Computed values

r2SCAN meta-GGA gives Si at the Ga position complexed with N at the P position in zinc blende gallium monophosphide (F-43m) (charge state -1) a mean Bader charge per atom for 2 P atoms lying 4.2 Å from the defect center of -0.80 e, a mean Bader charge per atom for 2 Ga atoms lying 4.6 Å from the defect center of 0.80 e and a net atomic charge from Bader analysis for one Ga atom 4.7 Å from the center of the defect of 0.78 e.